1. Pd₂Ta₅ in I4/mmm, tetragonal, (001) biaxial strain, ε_∥ = +2.4%, ε_⊥ = 0: DFT (PBEsol) density of states within about 0.2 eV of the Fermi level 0.887 states/eV per atom, energy relative to the unstrained cell 27.57 meV/atom, mean in-plane stress, positive in tension 10.20 GPa
2. Ga₄InAs₅ in R3m, rhombohedral: hybrid DFT (HSE06) calculated band gap 0.8 eV [lab value: Ga0.8In0.2As (alloy, F-43m): band gap 1.13 eV (film, 300 K, direct, epitaxial single crystal on (100) GaAs, n = 1e17 to 1e18 cm-3, electroreflectance)]
3. MgSiS₃ in R3̄, rhombohedral: PET-OMat-S+D3(BJ) (machine-learned potential) shear modulus (Hill average) 47.20 GPa, Young's modulus (Hill average) 120.0 GPa, elastic constant C11 164.4 GPa, elastic constant C12 62.63 GPa, elastic constant C13 47.38 GPa, elastic constant C33 146.4 GPa
4. LiYAuIn in F-43m, on the lattice of LiYAuAl: M06-SX calculated smallest direct gap 1.430 eV
5. Bi₂Ca₂Ba in P3̄m1, trigonal: DFT (PBEsol) density 5.372 g/cm³, mean distance to the nearest neighbour 3.264 Å, lattice constant a 5.227 Å, lattice constant c 8.300 Å, mean distance from Ba to its 11 nearest neighbours 3.919 Å, mean distance from Ca to its 11 nearest neighbours 3.814 Å
6. Ta4Nb7Mo in I4/mmm: hybrid DFT (HSE06) volume 18 Å³ per atom
7. Mg₄SSe₃ in Pm3̄m, cubic, [001] axis strained uniaxially by -1%: DFT (PBEsol) (remark: without LO-TO splitting) highest zone-center phonon frequency 261 cm⁻¹
8. 1T-HfS₂ in P3̄m1, trigonal, [11̄00] axis strained uniaxially by +1%: GW (G0W0@HSE06) calculated smallest direct gap 3.147 eV
9. Ga₂In₂PAs₃ in R3m, rhombohedral, (101̄0) biaxial strain, ε_∥ = +3%, ε_⊥ = 0: DFT (PBEsol) energy relative to the unstrained cell 19.62 meV/atom, mean in-plane stress, positive in tension 3.971 GPa
10. InCd₂AgSe₂S₂ in Fmm2, orthorhombic: DFT (r2SCAN) mean electron effective mass 0.11 electron masses
11. AlZnY₂ in P4/mmm, tetragonal: DFT (r2SCAN) density of states within about 0.2 eV of the Fermi level 0.536 states/eV per atom, mean Fermi velocity 3.910 10⁵ m/s, Drude plasma energy (mean over directions) 3.574 eV, Drude plasma energy (in the basal plane) 3.686 eV, Drude plasma energy (along c) 3.338 eV, resistivity times mean free path, ρλ (mean over directions) 19.63 10⁻¹⁶ Ω m²
12. Mg2Al2S3Te2 in P-3m1, -0.8% biaxial strain in the (0001) plane: HSE06+D3 strain normal to the (0001) plane 0.292 %